Relaxed structures from a DFT study of these cases:
- Zr in place of one Si atom in the top plane of the Si-terminated Mo3Si(110) surface
- Zr in place of one Si atom 3.2 Å below the Si-terminated Mo3Si(110) surface

They can include metastable forms, forms that only their symmetry keeps from distorting, and reference structures, such as a clean host or a free molecule. Many lattices were held, and may come from another functional. Learned potentials proposed many of the starting structures, and made any amorphous part.

A slab (36 Mo, 15 Si and 1 Zr atoms), relaxed in rev-vdW-DF2 with the first 16 atoms held:
52
Lattice="8.4742 0 0 -2.8247 7.9895 0 0 0 23.9" pbc="T T F"
Si 0 0 5.5
Si 4.237 0 5.5
Si -1.412 3.995 5.5
Si 2.825 3.995 5.5
Mo 6.356 1.498 6.365
Mo 0.706 2.497 6.365
Mo 0.706 5.493 6.365
Mo 3.531 6.491 6.365
Mo 2.119 0 7.23
Mo 3.531 1.997 7.23
Mo 4.943 3.995 7.23
Mo -2.119 5.992 7.23
Mo 7.768 0.499 8.095
Mo -0.706 3.495 8.095
Mo 2.119 4.494 8.095
Mo 2.119 7.49 8.095
Si 1.406 1.997 8.934
Si 5.651 1.996 8.932
Si 0.001 5.992 8.932
Si 4.235 5.998 8.934
Mo 3.509 0.516 9.827
Mo 3.552 3.481 9.834
Mo 6.332 4.509 9.827
Mo -2.098 7.476 9.837
Mo 6.348 0.01 10.677
Mo 7.756 2.001 10.677
Mo 0.705 3.994 10.663
Mo 2.119 5.993 10.663
Mo 2.107 1.5 11.554
Mo 4.96 2.485 11.556
Mo 4.938 5.502 11.554
Mo -0.697 6.485 11.554
Si 4.232 0.002 12.405
Si 8.459 0.01 12.41
Si 2.817 4 12.389
Si 7.057 3.998 12.405
Mo 0.614 2.545 13.266
Mo 0.797 5.428 13.283
Mo 3.453 6.562 13.266
Mo 6.409 1.46 13.359
Mo 3.512 2.01 14.074
Mo 4.925 4.008 14.074
Mo -2.115 5.989 14.106
Mo -0.702 7.987 14.106
Mo -0.788 3.582 15.049
Mo 2.009 7.539 15.049
Mo 7.866 0.43 15.079
Mo 2.232 4.414 15.067
Si 1.344 2.045 15.652
Si 0.057 5.951 15.662
Si 4.168 6.041 15.652
Zr 5.656 1.993 16.091

A slab (36 Mo, 15 Si and 1 Zr atoms), relaxed in rev-vdW-DF2 with the first 16 atoms held:
52
Lattice="8.4742 0 0 -2.8247 7.9895 0 0 0 23.9" pbc="T T F"
Si 0 0 5.5
Si 4.237 0 5.5
Si -1.412 3.995 5.5
Si 2.825 3.995 5.5
Mo 6.356 1.498 6.365
Mo 0.706 2.497 6.365
Mo 0.706 5.493 6.365
Mo 3.531 6.491 6.365
Mo 2.119 0 7.23
Mo 3.531 1.997 7.23
Mo 4.943 3.995 7.23
Mo -2.119 5.992 7.23
Mo 7.768 0.499 8.095
Mo -0.706 3.495 8.095
Mo 2.119 4.494 8.095
Mo 2.119 7.49 8.095
Si 1.41 1.999 8.94
Si 5.641 2.003 8.922
Si 0.022 5.977 8.926
Si 4.234 5.994 8.94
Mo 3.5 0.505 9.84
Mo 3.556 3.477 9.824
Mo 6.34 4.521 9.84
Mo -2.069 7.455 9.795
Mo 6.319 0.018 10.646
Mo 7.739 2.026 10.646
Mo 0.716 3.988 10.682
Mo 2.128 5.985 10.682
Mo 2.158 1.561 11.572
Mo 4.957 2.487 11.566
Mo 4.897 5.435 11.572
Mo -0.662 6.46 11.556
Si 4.224 0.009 12.44
Si 2.818 4 12.445
Si 7.049 4.004 12.44
Zr -2.814 7.982 12.52
Mo 0.647 2.634 13.32
Mo 0.777 5.442 13.335
Mo 3.382 6.502 13.32
Mo 6.37 1.488 13.369
Mo 3.508 2.014 14.165
Mo 4.92 4.01 14.165
Mo -2.077 5.943 14.253
Mo -0.646 7.967 14.253
Mo -0.797 3.536 15.141
Mo 2.05 7.563 15.141
Mo 2.174 4.455 15.184
Mo 7.749 0.513 15.265
Si 1.327 2.048 15.705
Si 0.106 5.918 15.749
Si 4.161 6.057 15.705
Si 5.654 1.995 15.752
